Simulation summary

When orthorhombic LaYAl₂ in Imm2, no. 44 is calculated with r2SCAN meta-GGA, the interband ε2 (0.5 eV) is 36, the interband ε2 (0.75 eV) is 41, the interband ε2 (1 eV) is 36, the interband ε2 (1.25 eV) is 33, the interband ε2 (1.5 eV) is 28 and the interband ε2 (2 eV) is 24.
We ran r2SCAN meta-GGA on tetragonal LaNiIn₅ in P4/mmm, no. 123 and found that its interband ε2 (0.5 eV) is 55, its interband ε2 (0.75 eV) is 42, its interband ε2 (1 eV) is 35, its interband ε2 (1.25 eV) is 30, its interband ε2 (1.5 eV) is 33 and its interband ε2 (2 eV) is 27.